DFT results

| Crystal | Symmetry | System | Method | Remark | Result |
|---|---|---|---|---|---|
| Si-N bond scission by aqueous H3PO4 in Si(NH2)2F-NH2 (a model cluster for Si3N4) | - | 3 further explicit waters, etchant at 1 mol/L, associative path | ωB97M-V/SMD//B3LYP-D4 | this method missed its lab check | Gibbs free energy of association of the separated reactants into the reactant complex at 25 °C 6.4 kJ mol⁻¹; first transition-state free energy referenced to the reactants at infinite separation (silicon–oxygen bond formation, 25 °C) 12.0 kJ mol⁻¹; ΔG(INT1, adduct) at 25 °C relative to separated reactants -35.9 kJ mol⁻¹; G_rel of the 2nd TS (H transfer, 25 °C, reference: reactants at infinite separation) -28.2 kJ mol⁻¹; free energy of intermediate 2 (an adduct) with respect to the isolated reactants at 25 °C -67.4 kJ mol⁻¹; free-energy change at 25 °C on going from the isolated reactants to the third transition state (formation of the Si-O bond) -33.0 kJ mol⁻¹ |
| hydroxyl-terminated α-Al2O3(0001) (15.3 μ-OH/nm²) | - | gain peak (mostly the bend of OH bonded to two Al and Hf) in the infrared difference spectrum (after less before, reacting groups only, field normal to the surface, 20 cm-1 line width) of the step O-H* + HfCl4 → O-HfCl3* + HCl, 1.4 nm² cell | r2SCAN+rVV10 | not checked against measurements; the product may have lower forms | ΔIIR gained per cell (equal-height single line) 98 km/mol |
| gas-phase ion-pair formation e⁻ + SiMe2(OSiMe3)2 → (CH3)3SiOSi(CH3)OSi(CH3)3⁺ + CH3⁻ + e⁻ | - | parent molecule: octamethyltrisiloxane | r2SCAN-D4//ωB97X-D3(BJ) | not checked against measurements | thermodynamic energy threshold E_thr at 0 K 9.48 eV |
| Si in place of Ga at the 180° domain wall on (10-10) in wurtzite GaN | - | the zigzag inversion boundary IDB*, charge +1, one defect per 99 Å² of wall | r2SCAN+rVV10 | - | distance from Si to its nearest bonded neighbour at the lowest-energy domain-wall site 1.77 angstrom; Bader atomic charge of Si in the minimum-energy configuration at the domain wall 3.15 e; minimum bond length at Si in the domain where the defect is lowest in energy 1.78 angstrom; Bader charge on Si in the energetically favored domain 3.14 e |
| polar orthorhombic ZrO2 (space group Pca2_1) with 6.25% of the cations replaced by Sc and 6.25% by Nb | - | stress-free, one quasi-random Zr28Sc2Nb2O64 cell, uniform polarization reversal with oxygen crossing the cation planes, through Pbcm | PBEsol | not checked against measurements | polarization switching barrier 127.0 meV per formula unit; end-point energy difference of the switching path (final minus initial) at fixed dopant arrangement 0.8 meV per formula unit; ferroelectric polarization Ps along c, half of the total reversal 2P_s 66.5 μC/cm² |
| gas-phase reaction SiCl(CH3)3 + cyclo[NHSiH2NHSiH2] → Si(CH3)3(NHSiH2NHSiH2Cl) | - | second reactant: a molecular model of a silazane ring of two Si; surface modeled: silicon nitride | ωB97X-D3(BJ) | - | Si···Cl distance for the cleaved bond in the product 4.23 angstrom; Si-Cl Mayer BO (cleaved bond, product) 0.00; Si-N distance in the product (new bond) 1.75 angstrom; MBO of the newly formed Si–N bond in the product 1.01; Si-Cl distance in the product (new bond) 2.07 angstrom; MBO of the newly formed Si–Cl bond in the product 1.09 |
| decomposition of adsorbed Mo(C2H4)F4 to adsorbed MoF4 and adsorbed C2H4 on the Mo(110) surface | - | - | rev-vdW-DF2 | the saddle has no imaginary mode on a rigid slab | Mo-C separation at the saddle point for the dissociating bond 3.53 angstrom; net Bader charge of the adsorbate at the transition state -2.17 e; ZPE correction to Ea,fwd -0.05 eV |
| bare TiN(100) vs. a-SiO2, σ(OH) = 4.1 nm⁻² | - | initial uptake of HfI4 with no inhibitor, precursor at 10 Pa | transition-state theory on optB88-vdW//r2SCAN+rVV10 (no better than guessing on published processes) | r2SCAN+rVV10 missed its lab check on sticking probabilities; first steps on ideal surfaces, not a film's selectivity; one patch of a glass that a learned potential made; the reference surface relaxed to a lower form; the slab has a lower form; this approach missed its lab check on selectivity; uptake on TiN(100) may be too high | lg of the uptake rate on TiN(100) relative to that on SiO2, at 150 °C 0.0; lg of the uptake rate on TiN(100) relative to that on SiO2, at 250 °C 0.0; lg of the uptake rate on TiN(100) relative to that on SiO2, at 350 °C 0.0 |
| the reaction Co(iPr-amd)2(g) + 4 SiH3Cl(g) → CoSi2(s) + 2 CH3CCH(g) + 2 SiCl2(g) + 4 CH3CN(g) + C2H4(g) + 11 H2(g) | - | iPr-amd: N,N'-diisopropylacetamidinate | r2SCAN+rVV10//rev-vdW-DF2 | this method missed its lab check, putting depositions too far uphill | reaction energy without zero-point or thermal corrections 13.70 eV; Gibbs reaction energy at 200 °C, all gases at 1 bar each 1.52 eV; Gibbs reaction energy at 300 °C, all gases at 1 bar each -0.61 eV; Gibbs reaction energy at 400 °C, all gases at 1 bar each -2.74 eV |
| NHNH* dissociation to 2 NH* on Ni(111) | - | - | r2SCAN+rVV10//rev-vdW-DF2 | not checked against measurements | surface reaction energy ΔE, each adsorbate in its own cell -1.72 eV |
| the reaction TaNF2* → TaF2* + N* on N-terminated ε-TaN(10-11) | - | - | RPBE//rev-vdW-DF2 | this method puts whole depositions too far uphill | surface reaction energy ΔE, each adsorbate in its own cell 0.86 eV |
| t-phase (P42/nmc) ZrO2 with Si dopants on 3.12% of cation sites and non-charge-compensating vacancies on 3.12% of O sites | - | stress-free, one quasi-random Zr31SiO62 cell | PBEsol | not checked against measurements | average high-frequency dielectric constant ε∞ 6.03 |
| the reaction N2H4* → 2 NH2* on Ru(0001) precovered with 2.5 acac per nm² | - | 1.59 nm² cell, acac: acetylacetonate | harmonic transition-state theory on rev-vdW-DF2 | this method missed its lab check on clean surfaces' barriers; any barrier to entering the layer is left out | log10 of the reactive sticking coefficient at 300 °C, neglecting site blocking by the layer 0.0 |
| SiH2SiH2(ads) → 2 SiH2(ads) on TaSi2(10-12) with Si termination | - | - | harmonic transition-state theory on RPBE//rev-vdW-DF2 | an adsorbate has partly split | log10 kf(200 °C) in s⁻¹ 9.0; log10 kf(300 °C) in s⁻¹ 9.6; log10 kf(400 °C) in s⁻¹ 10.0 |
| β-Ga2O3 | C2/m | arsenic substituting for oxygen, on the O site with 4 Ga neighbours at a mean 2.01 Å, net spin 0 μB at charge +3 and 1 μB at charge +2, in a metastable form at charge +2 | HISS | it has rearranged away from the named sites; one charge is never the lowest (negative U); the host also self-traps holes; such values missed their lab check | vertical emission energy for radiative capture of a hole by the defect in charge state +2 2.07 eV |
| surface reaction Mo(NH2)Cl3(ads) → Mo(HCl)(NH)Cl2(ads) on Mo/N-terminated β-Mo2N(001) | - | - | RPBE//rev-vdW-DF2 | - | forward activation barrier from the adsorbed reactant 2.54 eV |